Computed values

formula & symmetry & system & method & remark & result \\
\hline
Ga$_5$In$_2$P$_6$Sb & R3m & under biaxial strain of +1.5% in the (0001) plane & r2SCAN meta-GGA & - & calculated minimum direct energy gap 0.221 eV \\
NbGaBa$_2$O$_6$ & P4/mmm & -2.4% strain applied along the [100] axis & HSE06 hybrid DFT & doubtful & m$_h$* (harmonic average over directions) 1.431 mₑ \\